Within r2SCAN meta-GGA, orthorhombic Ag<sub>2</sub>SO<sub>4</sub> [Fddd, No. 70] is found to have a volumetric mass density of 5.40 g/cm3, an energy relative to competing phases of -38 meV atom⁻¹ and a cohesive energy of the solid of 3.85 eV atom⁻¹. Experiment gives it a density of 5450 kg/m³ (302 K). La5Si3O [I4/mcm] was studied in r2SCAN meta-GGA, where its maximum on-site magnetic moment equals 0.22 Bohr magnetons, its saturation magnetic polarisation J<sub>s</sub> equals 0.05 T and its spin polarization ratio at the Fermi energy (absolute value) equals 47 %. the Y-Mn-Ga compound Y<sub>4</sub>MnGa<sub>12</sub> [Im-3m, No. 229] was studied in r2SCAN meta-GGA, where its ΔH<sub>f</sub> equals -0.57 eV atom⁻¹. the cadmium zinc selenide Cd<sub>2</sub>ZnSe<sub>3</sub> [Cc, No. 9] was studied in r2SCAN+rVV10, where its volumetric mass density equals 5.56 g/cm3, its energy relative to competing phases equals 5 meV atom⁻¹ and its cohesive energy of the solid equals 2.83 eV atom⁻¹.